DFT results

With HSE, we obtain for As substituting for Se (site 1 of 3) in HfSnSSe3 (space group P3m1) (1 in 12) (remark: doubtful) a net spin moment of the cell of 0.000 μB and a largest spin moment on one atom of 0.000 μB. With r²SCAN, we obtain for Sb substituting for S (site 4 of 7) in W2Mo2S7Se (space group Cm) (1 in 14) (remark: doubtful: the moment doesn't fit the electron count, so bands are partly filled on this k-mesh) a net spin moment of the cell of 0.793 μB and a largest spin moment on one atom of 0.101 μB. Calculations on Zr substituting for Sc (site 2 of 2) in Sc2Au2SnGe (space group P-4m2) (1 in 8) with r²SCAN (remark: doubtful) yield a net spin moment of the cell of 0.281 μB and a largest spin moment on one atom of 0.023 μB. With GGA-PBEsol, we obtain for a Nb substitutional on Ti in HfTiO4 (hafnium titanium oxide) (space group No. 119) (1 in 5) (remark: doubtful) a net spin moment of the cell of 0.110 μB and a largest spin moment on one atom of 0.018 μB.